Crystal & Symmetry & Case & Method & Remark & ¹¹⁵In hyperfine A-tensor eigenvalue with the smallest absolute value [MHz] & Intermediate-magnitude principal value of the ¹¹⁵In hyperfine tensor [MHz] & Largest-magnitude principal value of the ¹¹⁵In hyperfine tensor [MHz] \\
\hline
bixbyite In$_{2}$O$_{3}$ & No. 206 & F$_{i}$ defect, charge 0, spin 1/2, about C1 symmetry, nucleus: In with 5 O at 2.11 to 2.21 Å and 1 F at 2.12 Å, 3.16 Å from the atom with the most spin & DFT-HSE06 & the isotropic part lacks core polarization & -11.6 & -12.0 & -12.5 \\
monoclinic ZnGaInO$_{4}$ & No. 10 & (Al$_{Zn}$–V$_{Zn}$) defect complex, Ga and Zn ordered in rows, charge 0, spin 1/2, about C1 symmetry, nucleus: In with 6 O at 2.10 to 2.28 Å, 4.62 Å from the atom with the most spin & DFT-HSE06 & this charge is never the stable one; the isotropic part lacks core polarization & -14.2 & -15.4 & -15.5 \\